Computed values

1. dissociative ionization of gaseous SiCl(NH₂) by electron impact to give SiCl + NH₂⁺ + 2 e⁻: PBE0-D3(BJ)//ωB97X-D3(BJ) (remark: not checked against measurements) reaction threshold energy from thermochemistry at 0 K 15.47 eV
2. gas-phase dissociative electron attachment e⁻ + GaBr3(SMe2) → GaBr2(SMe2)⁻ + Br: PBE0-D3(BJ)//ωB97X-D3(BJ) (remark: not checked against measurements) reaction threshold energy from thermochemistry at 0 K 1.21 eV